Calculated properties

Task: estimate the r²SCAN result for the (1 -1 1) surface plane of Sr32Ge8N31Cl (P1) (remark: perhaps lowered by a distortion).
Answer: specific surface energy 0.62 J/m²

Task: estimate the HSE06 result for Cs5Cu2In2ReSe10 (C2/c).
Answer: calculated bandgap energy 0.89 eV